First-principles data

At the rev-vdW-DF2 level, the AlCl2 + NiCl2 → AlCl3 + NiCl reaction with all species adsorbed on Al/Ni-terminated NiAl(110) (remark: this method missed its lab check; the saddle is only one stage's, and another may be higher; DFT didn't follow the whole path) shows an activation barrier from the separately adsorbed reactants of 0.31 eV.

According to r²SCAN+rVV10, Hf0.5Zr0.5O2 in the polar orthorhombic Pca2_1 structure with Gd replacing 6.25% and Ce replacing 3.12% of the cations, charge-balanced by vacancies on 1.56% of the O sites (cell and ions relaxed to zero stress, single Zr15Hf14Gd2CeO63 SQS cell, single-domain state, 1 along the long axis, 3 along P measured from the fluorite phase) has a clamped-ion piezoelectric constant e33 of 0.58 C/m², an internal-strain part of the piezoelectric constant e33 of -2.00 C/m² and a clamped-ion elastic constant C33 of 423 GPa.

According to HSE06-D3(BJ)//r²SCAN+rVV10, the etch step (*O)3Si(OH) + H3PO4(g) → (*O)2Si(OH)(OPO(OH)2) + *OH (H3PO4 breaking the Si-O back bond) on a-SiO2 surface with OH coverage of 4.1 nm⁻² (four-coordinate Si site, Si-O = 1.59/1.62/1.64/1.65 Å in the initial state, 1.65 Å bond dissociates, 1.45 nm² periodic cell) (remark: not checked against measurements; one patch of a glass that a learned potential made; one site of one small amorphous model; the surface is metastable, as it has a lower form) has an adsorption energy before reaction (negative if bound) of -1.50 eV, a reaction energy (from the separated reactants to the product) of -1.36 eV and a reaction energy (from the separated reactants to the product, at the best site found) of -1.68 eV.

According to transition-state theory on r²SCAN+rVV10, one Ar atom in Si40O70 model of amorphous SiOₓ with x = 1.75 (at one cell's limiting aperture, a ring window of 7 Si and 6 O atoms, centered 2.17 Å from the closest atom of the undeformed glass, nearest contact Ar–O 2.62 Å) (remark: not checked against measurements; the glass is a bond-switching model; uncertain by an order of magnitude or more; a real film may be far more permeable) has a log10 of the permeability in mol/(m s Pa) (that cell's, dilute gas, 200 °C) of -29.4, a log10 of the permeability in mol/(m s Pa) (that cell's, dilute gas, 400 °C) of -24.9 and a log10 of the permeability in mol/(m s Pa) (that cell's, dilute gas, 900 °C) of -20.3.